First-principles data

## Sc2In2O (R-3m)
rVV10 results
N(E) within ~0.2 eV of E<sub>F</sub>: 0.444 states/eV per atom

## ScTi2PdN (I4/mcm)
DFT-LDA results
V/N: 13.8 Å³ per atom

## BaCaZn<sub>2</sub>In<sub>2</sub> (No. 164)
HSE06 hybrid DFT results
V/N: 27.8 Å³ per atom

## HfV<sub>2</sub>S<sub>4</sub>Se<sub>2</sub> (No. 164)
DFT-LDA results
remark: doubtful
ΔE<sub>f</sub>: -1.10 eV per atom